DFT results

## InMo₃Te₃ (P6₃/m, No. 176)
r2SCAN meta-GGA results
elongation of the equilibrium crystal habit: 8
ECS flatness: 1
weighted surface energy of the Wulff shape: 0.15 J m⁻²
formation energy of a 5-nanometer particle: -0.248 eV per atom
Wulff crystal sphericity: 0.63

## Ho₄Tl₅ (P6₃/mcm, No. 193), (0001) surface plane
r2SCAN meta-GGA results
remark: perhaps lowered by a distortion
specific surface energy: 0.86 J m⁻²

## GaGeTe (R-3m)
the study of doping limits (r2SCAN+rVV10, against HSE06's band edges) results
EC − EF at the n-type doping limit: 0.03 eV
p-type pinning energy relative to the VBM: -0.91 eV

## HoGa2 (P6/mmm), (11-22) surface
r2SCAN meta-GGA results
specific surface energy: 1.28 J m⁻²